B1 LaSe, relaxed using the r2SCAN functional / r2SCAN+SOC (remark: without dispersion, so weakly bound layers or chains may lie too far apart) / resistivity–mean free path product, constant-λ approximation 12.3 ×10⁻¹⁶ Ω m²
ThSi2-type BaGe2, relaxed using the r2SCAN functional / r2SCAN+SOC / ρλ along the a axis at constant λ 28.5 ×10⁻¹⁶ Ω m² / ρ₀λ product along c (constant mean free path approximation) 45.1 ×10⁻¹⁶ Ω m² / resistivity × mean free path (constant MFP, based on direction-averaged conductivity) 32.4 ×10⁻¹⁶ Ω m²
mitrofanovite Pt3Te4, relaxed using the r2SCAN functional / PBEsol (remark: without dispersion, so weakly bound layers or chains may lie too far apart) / ρλ along the a axis at constant λ 16.6 ×10⁻¹⁶ Ω m² / ρ₀λ product along c (constant mean free path approximation) 41.7 ×10⁻¹⁶ Ω m² / resistivity × mean free path (constant MFP, based on direction-averaged conductivity) 20.8 ×10⁻¹⁶ Ω m²
Zr5Ge3 (P63/mcm), r2SCAN structure / HSE06 / ρλ along the a axis at constant λ 32.7 ×10⁻¹⁶ Ω m² / ρ₀λ product along c (constant mean free path approximation) 19.5 ×10⁻¹⁶ Ω m² / resistivity × mean free path (constant MFP, based on direction-averaged conductivity) 26.7 ×10⁻¹⁶ Ω m²
NaPd3O4 (Pm-3n), relaxed using the r2SCAN functional / r2SCAN / resistivity–mean free path product, constant-λ approximation 21.3 ×10⁻¹⁶ Ω m²
Nb5Ni4P4 (I4/m), r2SCAN structure / LAK / ρλ along the a axis at constant λ 25.0 ×10⁻¹⁶ Ω m² / ρ₀λ product along c (constant mean free path approximation) 21.2 ×10⁻¹⁶ Ω m² / resistivity × mean free path (constant MFP, based on direction-averaged conductivity) 23.6 ×10⁻¹⁶ Ω m²
Ni3Sn-type MoRh3 / HSE06 (remark: not checked against measurements; this method has a lower state, which isn't used) / ρλ along the a axis at constant λ 10.6 ×10⁻¹⁶ Ω m² / ρ₀λ product along c (constant mean free path approximation) 7.74 ×10⁻¹⁶ Ω m² / ρλ averaged over directions at constant λ 9.45 ×10⁻¹⁶ Ω m²
SrCu (P6_3/mmc), relaxed using the r2SCAN functional / LAK (remark: without dispersion, so weakly bound layers or chains may lie too far apart) / ρλ along the a axis at constant λ 19.8 ×10⁻¹⁶ Ω m² / ρ₀λ product along c (constant mean free path approximation) 20.0 ×10⁻¹⁶ Ω m² / resistivity × mean free path (constant MFP, based on direction-averaged conductivity) 19.8 ×10⁻¹⁶ Ω m²
C15 HfW2, relaxed using the r2SCAN functional / r2SCAN+SOC / resistivity–mean free path product, constant-λ approximation 15.7 ×10⁻¹⁶ Ω m²
Ba2BiSb2 (Immm), r²SCAN geometry, a < b < c setting / HSE06 (remark: without dispersion, so weakly bound layers or chains may lie too far apart) / ρλ along the a axis at constant λ 35.2 ×10⁻¹⁶ Ω m² / product of bulk resistivity and electron mean free path for current along b, with constant mean free path 13.0 ×10⁻¹⁶ Ω m² / ρ₀λ product along c (constant mean free path approximation) 385 ×10⁻¹⁶ Ω m² / resistivity × mean free path (constant MFP, based on direction-averaged conductivity) 27.9 ×10⁻¹⁶ Ω m²
YNi2Si2 (I4/mmm), relaxed using the r2SCAN functional / r2SCAN+SOC / ρλ along the a axis at constant λ 11.7 ×10⁻¹⁶ Ω m² / ρ₀λ product along c (constant mean free path approximation) 8.49 ×10⁻¹⁶ Ω m² / resistivity × mean free path (constant MFP, based on direction-averaged conductivity) 10.4 ×10⁻¹⁶ Ω m²
Ni2ZnGe (Fm-3m) / TASK (remark: not checked against measurements) / resistivity–mean free path product, constant-λ approximation 7.18 ×10⁻¹⁶ Ω m²
Mo2Ni6P3 (Pmmn), r2SCAN cell and atomic positions, with b > c > a / HSE06 / ρλ along the a axis at constant λ 17.0 ×10⁻¹⁶ Ω m² / product of bulk resistivity and electron mean free path for current along b, with constant mean free path 26.3 ×10⁻¹⁶ Ω m² / ρ₀λ product along c (constant mean free path approximation) 23.4 ×10⁻¹⁶ Ω m² / resistivity × mean free path (constant MFP, based on direction-averaged conductivity) 21.5 ×10⁻¹⁶ Ω m²
MgNi6Si6 (P6/mmm), relaxed using the r2SCAN functional / PBEsol / ρλ along the a axis at constant λ 22.6 ×10⁻¹⁶ Ω m² / ρ₀λ product along c (constant mean free path approximation) 8.25 ×10⁻¹⁶ Ω m² / resistivity × mean free path (constant MFP, based on direction-averaged conductivity) 14.3 ×10⁻¹⁶ Ω m²
LaZnSn (P63/mmc), r2SCAN structure / r2SCAN+SOC / ρλ along the a axis at constant λ 73.2 ×10⁻¹⁶ Ω m² / ρ₀λ product along c (constant mean free path approximation) 121 ×10⁻¹⁶ Ω m² / resistivity × mean free path (constant MFP, based on direction-averaged conductivity) 84.4 ×10⁻¹⁶ Ω m²
ZrSi2 (Cmcm), r2SCAN structure, axes c < a < b / r2SCAN+SOC / ρλ along the a axis at constant λ 22.1 ×10⁻¹⁶ Ω m² / product of bulk resistivity and electron mean free path for current along b, with constant mean free path 41.2 ×10⁻¹⁶ Ω m² / ρ₀λ product along c (constant mean free path approximation) 18.3 ×10⁻¹⁶ Ω m² / resistivity × mean free path (constant MFP, based on direction-averaged conductivity) 24.2 ×10⁻¹⁶ Ω m²
LiRhSn4 (I4/mcm), relaxed using the r2SCAN functional / PBEsol / ρλ along the a axis at constant λ 43.9 ×10⁻¹⁶ Ω m² / ρ₀λ product along c (constant mean free path approximation) 17.6 ×10⁻¹⁶ Ω m² / resistivity × mean free path (constant MFP, based on direction-averaged conductivity) 29.3 ×10⁻¹⁶ Ω m²
ZrRuP (Pnma), r2SCAN structure, axes b < a < c / r2SCAN / ρλ along the a axis at constant λ 21.2 ×10⁻¹⁶ Ω m² / product of bulk resistivity and electron mean free path for current along b, with constant mean free path 18.0 ×10⁻¹⁶ Ω m² / ρ₀λ product along c (constant mean free path approximation) 14.1 ×10⁻¹⁶ Ω m² / resistivity × mean free path (constant MFP, based on direction-averaged conductivity) 17.3 ×10⁻¹⁶ Ω m²
CrB-type CaSi / HSE06 (remark: not checked against measurements) / ρλ along the a axis at constant λ 32.1 ×10⁻¹⁶ Ω m² / product of bulk resistivity and electron mean free path for current along b, with constant mean free path 55.5 ×10⁻¹⁶ Ω m² / ρ₀λ product along c (constant mean free path approximation) 23.8 ×10⁻¹⁶ Ω m² / ρλ averaged over directions at constant λ 32.9 ×10⁻¹⁶ Ω m²
AuCu3-type YTl3 (Pm-3m), r2SCAN structure / r2SCAN+SOC / resistivity–mean free path product, constant-λ approximation 13.1 ×10⁻¹⁶ Ω m²
D019 WIr3, relaxed using the r2SCAN functional / PBEsol / ρλ along the a axis at constant λ 11.4 ×10⁻¹⁶ Ω m² / ρ₀λ product along c (constant mean free path approximation) 8.68 ×10⁻¹⁶ Ω m² / resistivity × mean free path (constant MFP, based on direction-averaged conductivity) 10.3 ×10⁻¹⁶ Ω m²
MgZn2-type CaCd2, relaxed using the r2SCAN functional / LAK / ρλ along the a axis at constant λ 19.3 ×10⁻¹⁶ Ω m² / ρ₀λ product along c (constant mean free path approximation) 19.3 ×10⁻¹⁶ Ω m² / resistivity × mean free path (constant MFP, based on direction-averaged conductivity) 19.3 ×10⁻¹⁶ Ω m²
LiPdIn2 (Fm-3m), r2SCAN structure / LAK / resistivity–mean free path product, constant-λ approximation 12.5 ×10⁻¹⁶ Ω m²
LuRhSn (P-62m), relaxed using the r2SCAN functional / LAK / ρλ along the a axis at constant λ 20.7 ×10⁻¹⁶ Ω m² / ρ₀λ product along c (constant mean free path approximation) 13.3 ×10⁻¹⁶ Ω m² / resistivity × mean free path (constant MFP, based on direction-averaged conductivity) 17.5 ×10⁻¹⁶ Ω m²